| Formula | Case | Theory | Remark | C_Q(⁶⁷Zn) [MHz] | EFG asymmetry parameter η |
|---|---|---|---|---|---|
| amorphous InGaZnO₄ with a low mass density of 5.24 g cm⁻³ | Zn atom (bonded to 4 O; 3.06 Å from the defect) at an O vacancy holding one H (charge -1; as H on metal; the missing O was bonded to 2 In and 2 Zn; nearest metals In at 1.7 Å, Zn at 1.8 Å, In at 2.1 Å, Zn at 2.3 Å and Ga at 3.4 Å) | DFT (r2SCAN) | such values missed their lab check; a learned potential made the glass; it may ionize in a larger cell; metals trap two of the electrons, and in HSE06 such forms are almost never as stable as charge +1 | -10.8 | 0.65 |